Simulation summary

Within DFT (r2SCAN), HfRhSi [Pnma] is found to have a near-Fermi-level density of states (DOS, window half-width ≈ 0.4 eV) of 0.579 states/eV per atom.

Within DFT (r2SCAN), Ni6SiS2 [I4mm] is found to have a near-Fermi-level density of states (DOS, window half-width ≈ 0.4 eV) of 0.609 states/eV per atom.

Within BEEF-vdW, an Au-on-Cu substitution in Cu3Zn [Pm-3m] (site fraction 1/24) is found to have a near-Fermi-level density of states (DOS, window half-width ≈ 0.4 eV) of 0.280 states/eV per atom.

Within DFT (r2SCAN), a Fe-on-Si substitution in trimanganese silicide (Mn3Si) [Fm-3m] (site fraction 1/8) (remark: doubtful: the cells may be in different spin or electronic states, so their differences needn't come from the stated change) is found to have a near-Fermi-level density of states (DOS, window half-width ≈ 0.4 eV) of 0.565 states/eV per atom, a spin polarisation of the electronic states near the Fermi level of 95.06 %, a total spin moment ms of the cell of 12 Bohr magnetons and a maximum spin magnetic moment on a single atom of 3.244 Bohr magnetons.

Sc8TiC6 [P1] (near configuration) was studied in DFT (r2SCAN), where its near-Fermi-level density of states (DOS, window half-width ≈ 0.4 eV) equals 0.626 states/eV per atom.

Within r2SCAN+rVV10, a Nb-on-W substitution in χ-WCo3 (site fraction 1/6) is found to have a near-Fermi-level density of states (DOS, window half-width ≈ 0.4 eV) of 0.586 states/eV per atom, a spin polarisation of the electronic states near the Fermi level of -3.87 %, a total spin moment ms of the cell of 8.345 Bohr magnetons and a maximum spin magnetic moment on a single atom of 0.651 Bohr magnetons.

A neutral Cu vacancy in ScTiCu4Al2 [P4/mmm] (32-atom cell) was studied in HSEsol, where its near-Fermi-level density of states (DOS, window half-width ≈ 0.4 eV) equals 0.262 states/eV per atom.

Mo3IrPt2 [P2/m] was studied in hybrid DFT (HSE06), where its near-Fermi-level density of states (DOS, window half-width ≈ 0.4 eV) equals 0.421 states/eV per atom.

P substituting for N in CeN [Fm-3m] (12.5% P) was studied in DFT (PBEsol), where its near-Fermi-level density of states (DOS, window half-width ≈ 0.4 eV) equals 1.882 states/eV per atom.

Within rev-vdW-DF2, an I-on-Te substitution in Nb3Te2 [I4/mmm] (site fraction 1/10) is found to have a near-Fermi-level density of states (DOS, window half-width ≈ 0.4 eV) of 0.573 states/eV per atom.

Ti4CN2 [P1] was studied in HISS, where its near-Fermi-level density of states (DOS, window half-width ≈ 0.4 eV) equals 0.265 states/eV per atom.

Within DFT (r2SCAN), Mg2Sc3Ag [P4/mmm] is found to have a near-Fermi-level density of states (DOS, window half-width ≈ 0.4 eV) of 0.934 states/eV per atom, a Hill shear modulus of 34.49 GPa, a polycrystalline Young's modulus (Hill) of 86.83 GPa, an elastic stiffness coefficient c11 of 91.01 GPa, an elastic stiffness coefficient c12 of 48.39 GPa and an elastic stiffness coefficient c13 of 48.32 GPa.

Within r2SCAN+SOC, Pt substituting for Ir in IrCoGe4 [P4/mmm] (1 in 4) is found to have a near-Fermi-level density of states (DOS, window half-width ≈ 0.4 eV) of 0.358 states/eV per atom.

FeRh2Pt9 [P4/mmm] was studied in DFT (r2SCAN), where its near-Fermi-level density of states (DOS, window half-width ≈ 0.4 eV) equals 1.159 states/eV per atom, its spin polarisation of the electronic states near the Fermi level equals -4.51 % and its maximum spin magnetic moment on a single atom equals 3.581 Bohr magnetons.

Ge substituting for In in Ba2Mg4InGa3 [P-4m2] (1 in 4) was studied in DFT (r2SCAN), where its near-Fermi-level density of states (DOS, window half-width ≈ 0.4 eV) equals 0.588 states/eV per atom.

An In-on-Pd substitution in Ba4PdAg3 [Pmm2] (site fraction 1/4) was studied in hybrid DFT (HSE06), where its near-Fermi-level density of states (DOS, window half-width ≈ 0.4 eV) equals 0.604 states/eV per atom.